Simulation summary

Task: estimate the HSE06 result for interstitial H complexed with In on the Sn site in rutile SnO2 in P42/mnm, no. 136 (charge +1, spin 1/2, about C1 symmetry, nucleus: Sn with 6 O at 2.04 to 2.09 Å, 4.78 Å from the atom with the most spin) (remark: the isotropic part lacks core polarization).
Answer: isotropic ¹¹⁹Sn hyperfine coupling a 18.2 MHz and axial ¹¹⁹Sn hyperfine coupling b (A∥ = a + 2b) -0.91 MHz